Within HSE06, a Mg substitutional on Ga adjacent to a Be substitutional on Ga in GaN (gallium nitride) (charge -1, spin 1/2, about C1 symmetry, nucleus: N with 1 Be at 1.83 Å and 3 Ga at 1.94 to 1.96 Å, 2.79 Å from the atom with the most spin) is found to have a smallest-magnitude principal value of the ¹⁴N hyperfine tensor of 8.04 MHz, a principal component of A(¹⁴N) with the second-largest magnitude of 8.11 MHz, a ¹⁴N HFC tensor principal value of greatest magnitude of 24.6 MHz and a core polarisation term of the ¹⁴N isotropic HFCC of -5.43 MHz.
Within HSE06, a Zr substitutional on Al adjacent to an O substitutional on N in AlN (aluminum nitride) (charge +1, spin 1/2, about Cs symmetry, nucleus: N with 3 Al at 1.87 to 1.88 Å and 1 Zr at 2.21 Å, 2.21 Å from the atom with the most spin) is found to have a smallest-magnitude principal value of the ¹⁴N hyperfine tensor of 1.15 MHz, a principal component of A(¹⁴N) with the second-largest magnitude of -4.31 MHz, a ¹⁴N HFC tensor principal value of greatest magnitude of -4.64 MHz and a core polarisation term of the ¹⁴N isotropic HFCC of -0.82 MHz.
Within HSE06, Ge on Si's site next to Si on N's site in beta-Si3N4 in P63/m (charge +2, spin 1/2, on the N site with 3 Si at a mean 1.74 Å, about Cs symmetry, nucleus: N with 3 Si at 1.73 to 1.74 Å, 3.32 Å from the atom with the most spin, mean of 2 alike) is found to have a smallest-magnitude principal value of the ¹⁴N hyperfine tensor of 10.9 MHz, a principal component of A(¹⁴N) with the second-largest magnitude of 11.3 MHz, a ¹⁴N HFC tensor principal value of greatest magnitude of 16.3 MHz and a core polarisation term of the ¹⁴N isotropic HFCC of -1.22 MHz.